When Hf substituting for Ga (Hf_Ga) in Ga2S2Te (I4_1md, no. 109) (1-in-16 replacement) is calculated with TASK, the total magnetic moment per cell is 1.001 Bohr magnetons and the largest local spin magnetic moment μ_spin is 0.614 Bohr magnetons. We ran rMS-RPBEl on VNbMo2O10 (P4mm, no. 99) and found that its density of states within about 0.4 eV of the Fermi energy is 0.255 states/eV per atom, its spin polarization near the Fermi level is -10.36 % and its largest local spin magnetic moment μ_spin is 0.839 Bohr magnetons. When Ga substituting for Al (Ga_Al) in WCrFeAl (F-43m, no. 216) (1-in-8 replacement) is calculated with DFT (r2SCAN) (remark: doubtful: the cells may be in different spin or electronic states, so their differences needn't come from the stated change), the density of states within about 0.4 eV of the Fermi energy is 0.697 states/eV per atom, the spin polarization near the Fermi level is -65.06 % and the largest local spin magnetic moment μ_spin is 1.576 Bohr magnetons. When Pt substituting for Ni in CuAl2-type Ta2Ni (I4/mcm) (1 in 8) is calculated with DFT (r2SCAN), the lattice parameter a is 6.228 angstrom, the length of lattice vector c is 4.877 angstrom, the ⟨dNN⟩ (dopant site, 10-fold coordination) is 2.657 angstrom and the per-atom volume change ΔV/V0 is 1.755 %. We ran DFT (r2SCAN) on the (110) surface of RuNi8 (I4/mmm) (10.5 Å film) and found that its net magnetization is 0.86 μB per atom. We ran DFT (r2SCAN) on the (001) surface of BaH4O2Br2 (C2/c, no. 15) (11.4-Å-thick slab) and found that its electron affinity (EA) is 1.61 eV. We ran DFT (r2SCAN) on Ir substituting for Cu (Ir_Cu) in hexagonal delafossite YCuO2 (with 12.5% iridium) (remark: doubtful: differences from other cells or methods may come from unequal k-meshes, smearings or other settings) and found that its largest local spin magnetic moment μ_spin is 1.126 Bohr magnetons. When the (001) surface of TaPt (Pmma, no. 51) (19.9-Å-thick slab) is calculated with DFT (PBEsol), the specific surface energy is 2.64 J m-2.